Task: estimate the HSE06 on r2SCAN geometries result for an O atom (neighbours Ga at 1.95 Å (which has 5 O), Zn at 2.01 Å (5 O), Zn at 2.06 Å (3 O), Zn at 2.07 Å (4 O), In at 2.42 Å (6 O); 2.46 Å from the defect) at an O vacancy holding two H (charge +1; as two H on metals; the missing O was bonded to 1 Ga and 3 Zn; nearest metals Zn at 1.8 Å, Zn at 1.9 Å, Zn at 2.6 Å, Ga at 3.1 Å and In at 3.4 Å) in InGaZnO$_{4}$ (amorphous) (remark: a learned potential made the glass; the structure isn't a minimum in HSE06; this form is never the stable one in HSE06).
Answer: oxygen-17 isotropic hyperfine coupling (HFC) -32.3 MHz, smallest-magnitude ¹⁷O A-tensor principal component -10.1 MHz, ¹⁷O hyperfine principal value (intermediate in magnitude) -10.5 MHz and ¹⁷O hyperfine principal value (largest in magnitude) -76.2 MHz